Simulation summary

[GGA-PBEsol] tetragonal BaAuAl6 in P4/mmm: density of states within about 0.2 eV of the Fermi level = 0.262 states/eV per atom, shear modulus (Hill average) = 39.86 GPa, Young's modulus (Hill average) = 101.2 GPa, elastic constant C11 = 132.4 GPa, elastic constant C12 = 24.58 GPa, elastic constant C13 = 55.55 GPa
[LDA (VWN)] orthorhombic PtPd2 in Cmcm, under uniaxial strain of -4.5% in the [001] direction: density of states within about 0.2 eV of the Fermi level = 1.843 states/eV per atom
[LDA+U] tetragonal SrAl2GaSi in I4mm: density of states within about 0.2 eV of the Fermi level = 0.460 states/eV per atom
[GGA-PBEsol] Zr3AgZn2 in P4/mmm: density of states within about 0.2 eV of the Fermi level = 0.770 states/eV per atom, Drude plasma energy (mean over directions) = 4.010 eV, Drude plasma energy (in the basal plane) = 4.209 eV, Drude plasma energy (along c) = 3.580 eV, resistivity times mean free path, ρλ (mean over directions) = 14.21 10⁻¹⁶ Ω m², resistivity times mean free path, ρλ (in the basal plane) = 12.27 10⁻¹⁶ Ω m²
[SCAN] trigonal HfPtS3Te in P3m1: density of states within about 0.2 eV of the Fermi level = 0.161 states/eV per atom
[HISS+SOC] cubic Hf3TaO in Pm-3m, uniaxially strained by +4.5% along [110], zero transverse strain: density of states within about 0.2 eV of the Fermi level = 0.350 states/eV per atom, energy relative to the unstrained cell = 35.03 meV/atom, uniaxial stress, positive in tension = 13.35 GPa
[r²SCAN] PbSn in R-3m, -1% uniaxial strain along [1-100]: density of states within about 0.2 eV of the Fermi level = 0.160 states/eV per atom, energy relative to the unstrained cell = 0.479 meV/atom, uniaxial stress, positive in tension = -0.409 GPa
[r2SCAN-L] B2 CoFe in Pm-3m, +1.2% biaxial strain in the (110) plane: density of states within about 0.2 eV of the Fermi level = 0.667 states/eV per atom, mean Fermi velocity = 4.186 10⁵ m/s, spin polarisation near the Fermi level = -56.51 %, largest spin moment on one atom = 2.873 μB, energy relative to the unstrained cell = 2.768 meV/atom, mean in-plane stress, positive in tension = 4.258 GPa [observed: unstrained CoFe (ordered CsCl type, Pm-3m): ordered moment = 3.05 μB (for Fe, approximate)]
[r²SCAN] tetragonal Si5C3Ge2 in I-4m2, +1.6% (001) biaxial strain, out-of-plane dimension fixed: density of states within about 0.2 eV of the Fermi level = 0.139 states/eV per atom, mean in-plane stress, positive in tension = 4.562 GPa
[r²SCAN] cubic Cu3AuN in Pm-3m: density of states within about 0.2 eV of the Fermi level = 0.434 states/eV per atom, Drude plasma energy (mean over directions) = 4.782 eV, resistivity times mean free path, ρλ (mean over directions) = 12.12 10⁻¹⁶ Ω m²
[PBEsol+D3] EuGe2-type BaSi2, ε_biax = +0.75% in the (0001) plane: density of states within about 0.2 eV of the Fermi level = 0.382 states/eV per atom, mean Fermi velocity = 5.936 10⁵ m/s, energy relative to the unstrained cell = 1.221 meV/atom, mean in-plane stress, positive in tension = 0.936 GPa
[DFT-LDA] HfTiCu in I4mm: density of states within about 0.2 eV of the Fermi level = 0.632 states/eV per atom, mean Fermi velocity = 3.330 10⁵ m/s